Calculated properties

At the r2SCAN meta-GGA level, Mg$_{3}$In$_{5}$ in I4/mmm, no. 139 shows a magnetic moment of 0.00 μ_B/atom.

At the r2SCAN meta-GGA level, Pd$_{3}$Tl$_{2}$S$_{2}$ in R$\bar{3}$m, no. 166 shows a bulk modulus B$_{0}$ of 61 GPa.

At the HSE06 hybrid DFT level, AlVMoO7 in Pnma shows a theoretical E$_{g}$ (direct) of 3.86 eV.

According to r2SCAN+rVV10, CoSnF6 in R-3 has a bulk modulus B$_{0}$ of 36 GPa.

At the the study of adsorption in HSE06 (starting from r2SCAN's structures) level, the (10-12) surface of Ti9C2N4 in P-3c1 shows a ΔE_H* (HSE06) of -1.23 eV, a ΔE_N* (HSE06) of -2.16 eV and an E$_{ads}$(H) − E$_{ads}$(N) (HSE06) of 0.93 eV.

According to r2SCAN meta-GGA, Hf$_{2}$Co$_{2}$Zn in P4/mbm, no. 127 has an E$_{form}$ of -0.23 eV atom⁻¹.

At the vdW-DF-cx level, Gd$_{2}$C in R$\bar{3}$m, no. 166 shows an interlayer sliding barrier of 5.22 meV/Å² and a sliding energy barrier (higher value if there are two interlayer gaps) of 5.22 meV/Å².

Experiment gives CdPo (F-43m) a density of 7.2 g/cm³ (sphalerite). At the HSEsol level, CdPo in F$\bar{4}$3m, no. 216 shows a theoretical E$_{g}$ (direct) of 0.11 eV, a theoretical fundamental gap including spin–orbit effects of 0.00 eV, a density ρ of 7.21 g/cm³ and an energy above the lowest-energy combination of other phases of -214 meV per atom.

According to r2SCAN meta-GGA, monazite-type PrVO$_{4}$ has a bulk modulus B$_{0}$ of 111 GPa.

According to RPBE, the (010) surface of Ti4ZnGa3 in Fmmm (slab: large) has a DFT-RPBE OH adsorption energy of -2.105 eV.

According to r2SCAN meta-GGA, LiSr$_{2}$MgSn$_{2}$ in P2$_{1}$/c, no. 14 has a mean atomic volume of 29.1 Å3/atom.

At the r2SCAN meta-GGA level, the (210) surface of ScZr2Si2 in P4/mbm shows a surface energy γ of 1.98 J m-2.